First-principles data

1. gaseous SbH2(NEtMe)⁺, doublet, cation of: (ethylmethylamido)dihydridoantimony: ωB97X-D3(BJ) (remark: the ion is at best metastable) ZPVE 3.372 eV
2. gaseous ZrCl4(C2H4)⁺, doublet, in loosely held pieces, cation of: tetrachloro(ethylene)zirconium: ωB97X-D3(BJ) (remark: DFT may falsely share the charge between the ion's pieces) ZPVE 1.570 eV
3. gaseous AlCl2(NMe2)⁺, doublet, cation of: dichloro(dimethylamido)aluminium: ωB97X-D3(BJ) ZPVE 2.306 eV
4. gaseous AlHEt, name: ethylhydridoaluminium: ωB97X-D3(BJ) ZPVE 1.902 eV
5. gaseous InH(OtBu)⁻, singlet, anion of: (tert-butoxo)hydridoindium: ωB97X-D3(BJ) ZPVE 3.508 eV
6. gaseous RhOI, name: iodooxorhodium: ωB97X-D3(BJ) ZPVE 0.084 eV
7. gaseous Rh(allyl)3⁺, doublet, cation of: tris(allyl)rhodium: ωB97X-D3(BJ) ZPVE 5.881 eV
8. gaseous TiH3⁻, triplet, anion of: titanium trihydride: ωB97X-D3(BJ) ZPVE 0.320 eV
9. gaseous MoCp2H2⁺, doublet, cation of: bis(cyclopentadienyl)dihydridomolybdenum: ωB97X-D3(BJ) ZPVE 5.133 eV
10. gaseous TaPhF4⁻, doublet, anion of: tetrafluoro(phenyl)tantalum: ωB97X-D3(BJ) ZPVE 2.626 eV
11. gaseous PtMe3, name: trimethylplatinum: ωB97X-D3(BJ) ZPVE 2.929 eV
12. gaseous GeH3(iBu)⁺, doublet, cation of: isobutylgermane: ωB97X-D3(BJ) ZPVE 3.890 eV
13. gaseous SnHI⁺, doublet, cation of: hydridoiodotin: ωB97X-D3(BJ) ZPVE 0.152 eV
14. gaseous ZnMe(OSiMe3), name: methyl(trimethylsiloxo)zinc: ωB97X-D3(BJ) ZPVE 4.120 eV
15. gaseous RhCp2⁺, singlet, cation of: bis(cyclopentadienyl)rhodium: ωB97X-D3(BJ) ZPVE 4.701 eV
16. gaseous BiI3⁻, doublet, anion of: bismuth triiodide: ωB97X-D3(BJ) ZPVE 0.031 eV
17. gaseous NbFCl3⁺, singlet, cation of: trichlorofluoroniobium: ωB97X-D3(BJ) ZPVE 0.191 eV, lowest harmonic vibrational frequency 130 cm⁻¹, highest harmonic frequency ω<sub>max</sub> 799 cm⁻¹
18. gaseous MoO2Cl(NEtMe)⁺, doublet, cation of: chloro(ethylmethylamido)dioxomolybdenum: ωB97X-D3(BJ) (remark: the ion is at best metastable) ZPVE 3.202 eV
19. gaseous ReO2F2⁺, singlet, cation of: difluorodioxorhenium: ωB97X-D3(BJ) ZPVE 0.332 eV, lowest harmonic vibrational frequency 201 cm⁻¹, highest harmonic frequency ω<sub>max</sub> 1176 cm⁻¹
20. gaseous WO2⁻, doublet, anion of: tungsten dioxide: ωB97X-D3(BJ) ZPVE 0.136 eV
21. gaseous SiF3(OtBu), name: (tert-butoxy)trifluorosilane: ωB97X-D3(BJ) ZPVE 3.736 eV
22. gaseous TiF2(NH3), name: amminedifluorotitanium: ωB97X-D3(BJ) ZPVE 1.134 eV, lowest harmonic vibrational frequency 61 cm⁻¹, highest harmonic frequency ω<sub>max</sub> 3604 cm⁻¹
23. gaseous Nb(NtBu)(NEt2), name: (tert-butylimido)(diethylamido)niobium: ωB97X-D3(BJ) (remark: a ground state's spin is unsure) ZPVE 7.234 eV
24. gaseous NiCp, name: (cyclopentadienyl)nickel: ωB97X-D3(BJ) ZPVE 2.239 eV